Formula & Symmetry & Method & Remark & Transverse acoustic velocity vT in polycrystalline form [km/s] & θD from the mean sound velocity [K] \\
\hline
CrPt5 & P-62m, hexagonal & GGA-PBEsol & not the ground state & 1.911 & 262.2 \\
Cd2Hg2SSeTe2 & Cmm2, orthorhombic & GGA-PBEsol & - & 1.413 & 152.0 \\
Zr2ZnIn & Pmmm, orthorhombic & HISS & - & 2.543 & 310.7 \\
Al2B4N3P3 & C222 & r²SCAN & - & 6.322 & 960.3 \\
CoNi3Cu2 & P3m1, trigonal & GGA-PBEsol & - & 3.126 & 473.0 \\
titanium monoaluminide & Pnma, orthorhombic & r²SCAN & - & 4.368 & 572.4 \\
Co5NiPt3 & P31m, trigonal & PET-OMat-S (machine-learned potential) & - & 2.707 & 384.7 \\
Nb4VCrC2N4 & Cm, monoclinic & PET-OMat-S (machine-learned potential) & - & 5.002 & 757.1 \\
YLuSi2O7 & C2, monoclinic & SevenNet-l3i5 (machine-learned potential) & - & 3.525 & 498.8 \\
K3BrCl2F6 & C2/m, monoclinic & r²SCAN & - & 1.429 & 171.7 \\
HfMn2Cu2Zn & Imm2 & GGA-PBEsol & - & 2.774 & 392.6 \\
SrCaLa2Pt8 & C2/m, monoclinic & SevenNet-0 (machine-learned potential) & doubtful: it relaxed to a cell whose proportions differ from the given one's by over 8% & 1.273 & 150.6 \\
AlGaSe5 & I-4, tetragonal & GGA-PBEsol & - & 2.201 & 250.4 \\
InWN3 & P21/m, monoclinic & GGA-PBEsol & - & 2.273 & 305.6 \\
Li2CdSnSe2Te2 & C2 & GGA-PBEsol & - & 1.541 & 168.6 \\
Li2YBiTe4 & P2/m & GGA-PBEsol & - & 1.850 & 201.3 \\
Mg2PdO4 & Cmmm & LDA & - & 3.964 & 598.6 \\
RbKNaRhH6 & P3m1 & BLYP & - & 1.845 & 229.6 \\
MgPbS2 & C2/m & GGA-PBEsol & - & 2.490 & 296.2 \\
Fr2KIBr2 & C2/m & GGA-PBEsol & - & 1.085 & 99.91 \\
Al5P3Sb2 & I-4m2, tetragonal & GGA-PBEsol & - & 3.344 & 386.2 \\
MgCd3Se2S2 & Cmm2 & MACE-MPA-0 (machine-learned potential) & - & 1.830 & 203.2 \\
Ba3SrO3 & R3m, rhombohedral & GGA-PBEsol & - & 1.569 & 170.6 \\
Li2LaScTe4 & P2/m & GGA-PBEsol & - & 1.942 & 212.6 \\